crystal	system	method	remark	result
splitting of Al(CH3)I* into AlI* and CH3* on Al-terminated γ-TiAl(110)	-	RPBE//rev-vdW-DF2	this method puts whole depositions too far uphill	reaction energy (each species adsorbed separately) 0.26 eV
reaction Ir(acac)(CO)2* + O* → Ir(acac)(CO)* + CO2* on Ir(111)	acac: acetylacetonate	optB88-vdW//rev-vdW-DF2	this method puts whole depositions too far uphill	reaction energy (each species adsorbed separately) 0.68 eV
reaction Mo(N(CH3)2)3* → Mo(N(CH3)2)2* + N(CH3)2* on Si-terminated hexagonal MoSi2(10-11)	-	RPBE//rev-vdW-DF2	this method puts whole depositions too far uphill	reaction energy (each species adsorbed separately) -1.15 eV
NH3* + Br* → NH2* + HBr* on Al-terminated Al3Ti(110)	-	rev-vdW-DF2	not checked against measurements	reaction energy (each species adsorbed separately) 1.02 eV
TiH_ad → Ti_ad + H_ad on TiN (100) (N/Ti termination)	-	rev-vdW-DF2	this method puts whole depositions too far uphill	reaction energy (each species adsorbed separately) 0.85 eV
hydroxyl-terminated α-Al2O3(0001), 15.3 bridging OH per nm²	reaction O-H* + O-SiH2(NEt2)* → (O)2SiH2* + HNEt2 (later ligand exchange; following O-H* + SiH2(NEt2)2 → O-SiH2(NEt2)* + HNEt2; the grafted Si is bonded to one O of the surface), surface cell area 1.37 nm²	RPBE//r2SCAN+rVV10	not checked against measurements	reaction energy (to the separated products, at the best site found) -0.51 eV; reaction energy (to the adsorbed products, before desorption) 0.61 eV
elementary step CH2OH* + * → CH2* + OH* on Mo(321)	-	optB88-vdW//rev-vdW-DF2	not checked against measurements	reaction energy (each species adsorbed separately) -1.76 eV
a-Si3N4 slab terminated by NH2 (4.3 nm⁻²) and NH (4.3 nm⁻²)	reaction N-H* + SiH(NMe2)3 → N-Si(NMe2)3* + H2 (SiH(NMe2)3 = tris(dimethylamino)silane), 1.16 nm² surface unit cell	rev-vdW-DF2//r2SCAN+rVV10	not checked against measurements; its edge-sharing tetrahedra may be unusually reactive; one patch of a glass that a learned potential made; the slab has a lower form	reaction energy (from the separated reactants to the adsorbed products) -1.00 eV; reaction energy (from the separated reactants to the separated products) -1.03 eV
surface reaction cyclo[C(CH2CH3)(O)CHCHCHCH](a) → CH3CH2C(O)CHCHCHCH(a) on the Co(0001) facet	-	RPBE//rev-vdW-DF2	not checked against measurements	reaction energy (each species adsorbed separately) -0.03 eV
clean (0001) surface of ruthenium	reaction Ta(NtBu)(NMe2)3 → C10H26N4Ta* + H* (by C-H scission; Ta(NtBu)(NMe2)3 = (tert-butylimido)tris(dimethylamido)tantalum) at a full inhibitor layer of (dimethylamino)trimethylsilane (bound by SiMe3(NMe2) → SiC5H14N* + ½ H2; 1.9 per nm²), 1.57 nm² surface unit cell	r2SCAN+rVV10	not checked against measurements; the inhibitors move aside, over an unknown barrier	reaction energy (from the separated reactants to the adsorbed products) 0.05 eV
Si(100)-(2×1), with one H on each dimer atom	etch step (*Si)SiF3 + F(g) → *Si• + SiF4(g) (F• breaking the last Si-Si back bond; once the site has reacted with 2 HF), 1.18 nm² cell	HSE06-D3(BJ)//r2SCAN+rVV10	not checked against measurements	reaction energy (from the separated reactants to the separated products) -3.98 eV
the reaction NH3* + Cl* → NH2* + HCl* on Al/Rh-terminated RhAl(110)	-	optB88-vdW//rev-vdW-DF2	not checked against measurements	reaction energy (each species adsorbed separately) 1.32 eV
amorphous Ta2O5 with 4.7 OH per nm²	reaction O-[C3H9Si]* + Hf(NMe2)4 → O-Hf(NMe2)3* + [C3H9Si]NMe2 (Hf(NMe2)4 = tetrakis(dimethylamido)hafnium) at a full inhibitor layer of (dimethylamino)trimethylsilane (bound by SiMe3(NMe2) + H* → SiC3H9* + C2H7N; 3.9 per nm²), less one molecule per cell,, 1.27 nm² cell	rev-vdW-DF2//r2SCAN+rVV10	not checked against measurements; one patch of a glass that a learned potential made; the slab has a lower form	reaction energy (from the separated reactants to the adsorbed products) 0.29 eV; reaction energy (from the separated reactants to the separated products) -0.41 eV
W(110) with a terrace F density of 0.9 per nm²	etch step *WF2 + *F → WF3(g) (the W is an adatom, and takes F from the terrace), surface unit cell of 1.13 nm²	RPBE//r2SCAN+rVV10	not checked against measurements; the open-shell product is less sure	reaction energy (to the separated products) 4.03 eV; desorption energy of the gaseous product 4.17 eV
amorphous SiO2 with 4.1 OH/nm²	reaction [C4H7O2]* + Hf(NMe2)4 → NMe2* + [C4H7O2]Hf(NMe2)3 (Hf(NMe2)4 = tetrakis(dimethylamido)hafnium) at a full inhibitor layer of butanoic acid (bound by nPrCOOH + OH* → C4H7O2* + H2O; 3.4 per nm²), less one molecule per cell,, 1.45 nm² surface unit cell	rev-vdW-DF2//r2SCAN+rVV10	not checked against measurements; one patch of a glass that a learned potential made; the by-product is still bonded; the slab has a lower form	reaction energy (from the separated reactants to an intermediate that still holds the by-product) -0.11 eV
amorphous HfO2 with 6.7 OH/nm²	reaction O-H* + HfCl4 → O-HfCl3* + HCl at a full inhibitor layer of bis(dimethylamino)dimethylsilane (bound by SiMe2(NMe2)2 + H* → SiC4H12N* + C2H7N; 1.7 per nm²), less one molecule per cell,, 1.19 nm² surface unit cell	optB88-vdW//r2SCAN+rVV10	not checked against measurements; one patch of a glass that a learned potential made	reaction energy (from the separated reactants to the separated products) -1.23 eV
the reaction Al(N(CH3)2)2Br* → Al(N(CH3)2)2* + Br* on Al/Sc-terminated Al3Sc(111)	-	r2SCAN+rVV10//rev-vdW-DF2	this method puts whole depositions too far uphill	reaction energy (each species adsorbed separately) -0.01 eV
SiI3_ads → SiI2_ads + I_ads on silicon-terminated TaSi2(10-12)	-	r2SCAN+rVV10//rev-vdW-DF2	not checked against measurements; the surface itself rearranges	reaction energy (each species adsorbed separately) -0.56 eV
formation of CN* and H* from adsorbed HCN on (010)-oriented ScSi with Sc/Si surface termination (Miller indices for c < a < b)	-	optB88-vdW//rev-vdW-DF2	not checked against measurements; the program warned about an electronic state	reaction energy (each species adsorbed separately) -0.64 eV
W(CH3)3* → W(CH3)2* + CH3* on Si-terminated tetragonal WSi2(112)	-	r2SCAN+rVV10//rev-vdW-DF2	this method puts whole depositions too far uphill	reaction energy (each species adsorbed separately) -2.32 eV
the reaction TiCpCl* → Ti(Cp)* + Cl* on Si-terminated C54-TiSi2(111)	-	RPBE//rev-vdW-DF2	this method puts whole depositions too far uphill	reaction energy (each species adsorbed separately) -0.32 eV
Langmuir–Hinshelwood reaction SiH4* + F* → SiH3* + HF* on the Si termination of PtSi(011) (axis convention b < a < c)	-	r2SCAN+rVV10//rev-vdW-DF2	not checked against measurements	reaction energy (each species adsorbed separately) 0.97 eV
clean (111) surface of copper	reaction HBpin → B(pin)* + H* (HBpin = pinacolborane), 0.88 nm² surface unit cell	RPBE//r2SCAN+rVV10	not checked against measurements	reaction energy (from the separated reactants to the adsorbed products) 0.74 eV
SiHCl2* → SiCl2* + H* on Rh(211)	-	rev-vdW-DF2	not checked against measurements	reaction energy (each species adsorbed separately) -0.96 eV